First-principles data

HZO [P21/c] was studied in DFT-LDA, where its volume equals 12.3 Å³ per atom.

La2Fe2CSi2 [C2/m] was studied in PET-OMat-S (machine-learned potential), where its volume equals 17.7 Å³ per atom.

In3Al2As2Sb3 [R3m] was studied in r2SCAN meta-GGA, where its volume equals 30.1 Å³ per atom.

BaRhPb3 [I4mm] was studied in BEEF-vdW, where its volume equals 31.0 Å³ per atom.

Within r2SCAN meta-GGA, SnCdTe2 [R3m] is found to have a volume of 40.3 Å³ per atom.

In5GaTe8 [I-4] was studied in DFT (PBEsol), where its volume equals 31.7 Å³ per atom.

Within MACE-MPA-0 (machine-learned potential), Ag3Au3In2 [C2] (+3% (001) biaxial strain) is found to have a volume of 19.4 Å³ per atom.

Within DFT-LDA, BaAl2SnO6 [P4/mmm] (4 GPa) is found to have a volume of 10.2 Å³ per atom.

KInAs [C2/m] was studied in r2SCAN meta-GGA, where its volume equals 31.2 Å³ per atom.

Within DFT (PBEsol), SrCF [C2/m] (-1.5% (001) biaxial strain) is found to have a volume of 17.0 Å³ per atom.

Rb2MgCdF6 [Fm-3m] (+2% (001) biaxial strain) was studied in HSE06 hybrid DFT, where its volume equals 15.8 Å³ per atom.

Within r2SCAN+rVV10, SrMgPF [P4/nmm] is found to have a volume of 19.6 Å³ per atom.